{"compound": "ordered Ca3Mg0.5Cd1.5In", "space_group": "I4mm", "system": "on the lattice of Ca6MgCd3Al2", "method": "DFT-r2SCAN", "average nearest-neighbor distance [Å]": 3.273, "⟨d⟩ from the In site to its 8 NNs [Å]": 3.291}